Computed values

HSE06 gives the complex formed by a boron-on-carbon substitution and a vanadium-on-silicon substitution in 4H-silicon carbide (space group #186) (most favourable atomic arrangement for each defect charge) (remark: the pair may not be bound; not checked against measurements) a ΔE_form at ε_vol = -1.5% (hydrostatic), q = -2, E_F at VBM of 238 meV, a ΔE_form at ε_vol = +1.5% (hydrostatic), q = -2, E_F at VBM of -236 meV, a strain-induced shift in formation energy under -2% in-plane biaxial strain on (001), q = -2, E_F = E_VBM of 586 meV, a strain-induced shift in formation energy under +2% in-plane biaxial strain on (001), q = -2, E_F = E_VBM of -936 meV, a ΔE_form (-1% strain, uniaxial stress ∥ [100], q = -2, E_F at VBM, most stable orientation) of 10 meV and a ΔE_form (+1% strain, uniaxial stress ∥ [100], q = -2, E_F at VBM, most stable orientation) of -225 meV. HSE06 predicts that the complex formed by a boron-on-aluminum substitution and an yttrium-on-aluminum substitution (B_Al–Y_Al) in wurtzite aluminum nitride (space group #186) (most favourable atomic arrangement for each defect charge) (remark: not checked against measurements) has a ΔE^f (q = 0, hydrostatic, ΔV/V_0 = -1.5%) of 110 meV, a ΔE^f (q = 0, hydrostatic, ΔV/V_0 = +1.5%) of -112 meV, an E_form(ε_biax = +2%) − E_form(ε_biax = 0), (001) plane, q = 0 of -534 meV, a strain-induced shift in formation energy for the lowest-energy defect orientation, uniaxial stress along [100], -1% strain, q = 0 of -13 meV and a strain-induced shift in formation energy for the lowest-energy defect orientation, uniaxial stress along [100], +1% strain, q = 0 of -143 meV. HSE06 gives Si on Hf's site next to W on Hf's site in HfZrO4 (space group Pc) (an ordered alloy, in its lowest form at each charge) (remark: not checked against measurements) a ΔE_form at ε_vol = -1.5% (hydrostatic), q = +2, E_F at VBM of -101 meV, a formation energy change ΔE_form at the VBM for defect charge +2 (uniaxial stress ∥ [100], -1% strain) of 109 meV and a formation energy change ΔE_form at the VBM for defect charge +2 (uniaxial stress ∥ [100], +1% strain) of -133 meV. HSE06 gives the complex formed by an indium-on-tin substitution and a nitrogen-on-oxygen substitution (In_Sn–N_O) in rutile tin dioxide (most favourable atomic arrangement for each defect charge) (remark: the supercell may bias an open shell's anisotropy; not checked against measurements) a ΔE_form at ε_vol = -1.5% (hydrostatic), q = +3, E_F at VBM of 210 meV, a ΔE_form at ε_vol = +1.5% (hydrostatic), q = +3, E_F at VBM of -227 meV, a strain-induced shift in formation energy under -2% in-plane biaxial strain on (001), q = +3, E_F = E_VBM of 277 meV, a strain-induced shift in formation energy under +2% in-plane biaxial strain on (001), q = +3, E_F = E_VBM of -389 meV, a ΔE_form (-1% strain, uniaxial stress ∥ [100], q = +3, E_F at VBM, most stable orientation) of 1 meV and a ΔE_form (+1% strain, uniaxial stress ∥ [100], q = +3, E_F at VBM, most stable orientation) of -67 meV. HSE06 predicts that the complex formed by a lanthanum-on-hafnium substitution and a lithium interstitial defect (La_Hf–Li_i) in monoclinic hafnium oxide (space group #14) (most favourable atomic arrangement for each defect charge) (remark: the supercell may bias an open shell's anisotropy; not checked against measurements) has a ΔE_form at ε_vol = -1.5% (hydrostatic), q = +2, E_F at VBM of 263 meV, a ΔE_form at ε_vol = +1.5% (hydrostatic), q = +2, E_F at VBM of -324 meV, a strain-induced shift in formation energy under -2% in-plane biaxial strain on (001), q = +2, E_F = E_VBM of 418 meV, a strain-induced shift in formation energy under +2% in-plane biaxial strain on (001), q = +2, E_F = E_VBM of -534 meV, a formation energy change ΔE_form at the VBM for defect charge +2 (uniaxial stress ∥ [100], -1% strain) of 8 meV and a formation energy change ΔE_form at the VBM for defect charge +2 (uniaxial stress ∥ [100], +1% strain) of -24 meV. HSE06 gives the complex formed by a sodium-on-calcium substitution and a sodium-on-calcium substitution (Na_Ca–Na_Ca) in fluorite calcium fluoride (most favourable atomic arrangement for each defect charge) (remark: the supercell may bias an open shell's anisotropy; not checked against measurements) a ΔE_form at ε_vol = -1.5% (hydrostatic), q = -1, E_F at VBM of 37 meV, a ΔE_form at ε_vol = +1.5% (hydrostatic), q = -1, E_F at VBM of -47 meV, a change in defect formation energy at -2% biaxial strain in the (001) plane, most favorable orientation, charge state -1, Fermi level at the VBM of -70 meV, a change in defect formation energy at +2% biaxial strain in the (001) plane, most favorable orientation, charge state -1, Fermi level at the VBM of -329 meV, a ΔE_form (-1% strain, uniaxial stress ∥ [110], q = -1, E_F at VBM, most stable orientation) of -7 meV and a ΔE_form (+1% strain, uniaxial stress ∥ [110], q = -1, E_F at VBM, most stable orientation) of -42 meV. HSE06 predicts that N on O's site next to Ta on Zr's site in monoclinic ZrO2 (space group P21/c) (in its lowest form at each charge) (remark: the supercell may bias an open shell's anisotropy; not checked against measurements) has a ΔE_form at ε_vol = -1.5% (hydrostatic), q = -1, E_F at VBM of 8 meV, a ΔE_form at ε_vol = +1.5% (hydrostatic), q = -1, E_F at VBM of 21 meV, a strain-induced shift in formation energy under -2% in-plane biaxial strain on (001), q = -1, E_F = E_VBM of 45 meV, a strain-induced shift in formation energy under +2% in-plane biaxial strain on (001), q = -1, E_F = E_VBM of 17 meV, a formation energy change ΔE_form at the VBM for defect charge -1 (uniaxial stress ∥ [100], -1% strain) of 36 meV and a formation energy change ΔE_form at the VBM for defect charge -1 (uniaxial stress ∥ [100], +1% strain) of -28 meV. HSE06 predicts that the complex formed by a tin-on-gallium substitution and a native nitrogen interstitial (Sn_Ga–N_i) in wurtzite gallium nitride (most favourable atomic arrangement for each defect charge) (remark: not checked against measurements) has a ΔE^f (q = 0, hydrostatic, ΔV/V_0 = -1.5%) of 301 meV, a ΔE^f (q = 0, hydrostatic, ΔV/V_0 = +1.5%) of -290 meV, an E_form(ε_biax = -2%) − E_form(ε_biax = 0), (001) plane, q = 0 of 818 meV, an E_form(ε_biax = +2%) − E_form(ε_biax = 0), (001) plane, q = 0 of -751 meV, a strain-induced shift in formation energy for the lowest-energy defect orientation, uniaxial stress along [100], -1% strain, q = 0 of 129 meV and a strain-induced shift in formation energy for the lowest-energy defect orientation, uniaxial stress along [100], +1% strain, q = 0 of -145 meV. HSE06 gives the complex formed by an aluminum-on-silicon substitution and a carbon-on-silicon substitution (Al_Si–C_Si) in β-silicon nitride (most favourable atomic arrangement for each defect charge) (remark: not checked against measurements) a ΔE_form at ε_vol = -1.5% (hydrostatic), q = -1, E_F at VBM of -163 meV, a ΔE_form at ε_vol = +1.5% (hydrostatic), q = -1, E_F at VBM of 153 meV, a strain-induced shift in formation energy under -2% in-plane biaxial strain on (001), q = -1, E_F = E_VBM of -398 meV, a strain-induced shift in formation energy under +2% in-plane biaxial strain on (001), q = -1, E_F = E_VBM of 313 meV, a ΔE_form (-1% strain, uniaxial stress ∥ [100], q = -1, E_F at VBM, most stable orientation) of -74 meV and a ΔE_form (+1% strain, uniaxial stress ∥ [100], q = -1, E_F at VBM, most stable orientation) of 37 meV. HSE06 gives the complex formed by a sulfur substitutional and an antimony substitutional (S_Si–Sb_Si) in diamond cubic silicon (space group #227) (most favourable atomic arrangement for each defect charge) a ΔE^f (q = 0, hydrostatic, ΔV/V_0 = -1.5%) of 82 meV, a ΔE^f (q = 0, hydrostatic, ΔV/V_0 = +1.5%) of -86 meV, a ΔE_f at -2% biaxial strain in the (001) plane, lowest-energy defect orientation, q = 0 of 36 meV, a strain-induced shift in formation energy for the lowest-energy defect orientation, uniaxial stress along [110], -1% strain, q = 0 of -20 meV and a strain-induced shift in formation energy for the lowest-energy defect orientation, uniaxial stress along [110], +1% strain, q = 0 of -74 meV. HSE06 predicts that a vacancy of Zn next to a vacancy of Zn in ZnTe (space group F-43m) (in its lowest form at each charge) (remark: not checked against measurements) has a ΔE_form at ε_vol = -1.5% (hydrostatic), q = -2, E_F at VBM of -101 meV, a ΔE_form at ε_vol = +1.5% (hydrostatic), q = -2, E_F at VBM of 72 meV, a change in defect formation energy at -2% biaxial strain in the (001) plane, most favorable orientation, charge state -2, Fermi level at the VBM of -390 meV, a change in defect formation energy at +2% biaxial strain in the (001) plane, most favorable orientation, charge state -2, Fermi level at the VBM of -188 meV, a ΔE_form (-1% strain, uniaxial stress ∥ [110], q = -2, E_F at VBM, most stable orientation) of -189 meV and a ΔE_form (+1% strain, uniaxial stress ∥ [110], q = -2, E_F at VBM, most stable orientation) of -49 meV. HSE06 gives Y on Al's site next to interstitial O in alpha-Al2O3 (space group R-3c) (in its lowest form at each charge) (remark: the supercell may bias an open shell's anisotropy; not checked against measurements) a ΔE_form at ε_vol = -1.5% (hydrostatic), q = +2, E_F at VBM of 592 meV, a ΔE_form at ε_vol = +1.5% (hydrostatic), q = +2, E_F at VBM of -583 meV, a strain-induced shift in formation energy under -2% in-plane biaxial strain on (001), q = +2, E_F = E_VBM of 1606 meV, a strain-induced shift in formation energy under +2% in-plane biaxial strain on (001), q = +2, E_F = E_VBM of -1149 meV, a ΔE_form (-1% strain, uniaxial stress ∥ [100], q = +2, E_F at VBM, most stable orientation) of 231 meV and a ΔE_form (+1% strain, uniaxial stress ∥ [100], q = +2, E_F at VBM, most stable orientation) of -265 meV.